Calculations on ceria (CeO2) (Fm-3m, cubic) (+1.5% biaxial strain in the (001) plane, other dimensions held) with MS2 (remark: doubtful) yield an electron effective mass of 3.36 m_0. Calculations on B1 CaS (-1.5% biaxial strain in the (001) plane) with PBE (remark: doubtful) yield an electron effective mass of 0.41 m_0. Calculations on mixed-valence perovskite CsAuI3 with revPBE+D3(BJ) yield an electron effective mass of 0.15 m_0. With LDA, we obtain for tetragonal PbTiO3 (P4mm, tetragonal) (at 15 GPa) (remark: doubtful) an electron effective mass of 0.60 m_0. Calculations on 2H-AlN (-1% biaxial strain in the (0001) plane) with PBEsol yield an electron effective mass of 0.30 m_0. With LDA (VWN), we obtain for BaMg2Sb2 (P-3m1) (at 4.5 GPa) an electron effective mass of 0.31 m_0. With PBEsol, we obtain for trigonal InGaAlP3 (P3m1, trigonal) an electron effective mass of 0.13 m_0. With PBE+D3, we obtain for LiInO2 (I41/amd) an electron effective mass of 0.29 m_0. Calculations on tetragonal GeSi7 (P-4m2, tetragonal) with PBEsol (remark: doubtful) yield an electron effective mass of 0.34 m_0. When unstrained ZnS (zincblende, F-43m) is measured, the electron mass is 0.34 m_e (average mass at zone centre). With revPBE+D3(BJ), we obtain for zinc-blende ZnS (F-43m) (+0.8% biaxial strain in the (001) plane) an electron effective mass of 0.18 m_0. Calculations on monoclinic Cu3ScGa2O6 (C2/m, monoclinic) with LDA yield an electron effective mass of 0.58 m_0. With WC, we obtain for cubic Sr4TeS3 (Pm-3m, cubic) an electron effective mass of 0.38 m_0. Calculations on rhombohedral CaCN2 (R-3m, rhombohedral) (on the lattice of CdCN2) with r2SCAN yield an electron effective mass of 0.58 m_0. Calculations on rock-salt BaSe (Fm-3m, cubic) (at 1.5 GPa) with GLLB-SC yield an electron effective mass of 0.41 m_0. Calculations on antifluorite Na2Se (Fm-3m) with PBE yield an electron effective mass of 0.24 m_0. Measurements on SiC (F-43m) find an electron mass of 0.31 m_e (zincblende). Calculations on 3C-SiC with GFN1-xTB (tight binding) yield an electron effective mass of 0.43 m_0.